TiAl2 in Cmmm, no. 65, uniaxial ε_[010] = +2%, ε_⊥ = 0 by PBE → ⟨d_NN⟩ 2.752 Å, shortest Al nearest-neighbour distance 2.735 Å, distance from Al to its farthest first-shell neighbor 2.937 Å
CsLiZnF4 in P4/mmm, no. 123, at 4 GPa by PBE+D3 → V/N 15.1 Å³/atom
HfZr3O8 in P1, -3% biaxial strain in the (001) plane by PBE → calculated energy gap 3.97 eV
SnSiO4 in P-6m2 by PBE (remark: doubtful) → ΔE_f -1.99 eV atom⁻¹
PtGe4Se2Te3 in Cm, no. 8 by PBEsol → density of states within about 0.2 eV of the Fermi energy 0.584 states/eV per atom
In4PSb3 in P-4m2, no. 115 by PET-MAD-S 1.6 (machine-learned potential) → lowest optical phonon frequency at Γ (imaginary shown as negative) 40.84 cm-1
InTaCl8 in P2, no. 3 by revPBE → calculated energy gap 2.55 eV
LuAlO3 in Imma, no. 74, applied [100]–[010] shear of +1.5% by PBEsol → m_h* (harmonic average over directions) 1.096 m₀, E_strained − E_unstrained 0.637 meV per atom, shear stress σ_s 1.349 GPa
MnBi2Te4 in R-3m, -1.5% uniaxial strain along [11-20] by PBE+D3(BJ) → net spin moment 0.71 μB per atom
BiVSe4 in Cm, no. 8, at 2 GPa by PBE+D3(BJ) → distance from Bi to its farthest first-shell neighbor 2.912 Å, volume strain ε_V -3.938 %
PbBiFeTiO6 in Imm2, no. 44 by MACE-MPA-0 (machine-learned potential) → V/N 14.3 Å³/atom
HfZr2TiO8 in Pmm2, no. 25, at 2.5 GPa by LDA → a 3.484 Å, b lattice parameter 6.968 Å, lattice constant c 5.064 Å, D_calc 7.252 g/cm^3, ⟨d_NN⟩ 1.983 Å, shortest Zr nearest-neighbour distance 1.981 Å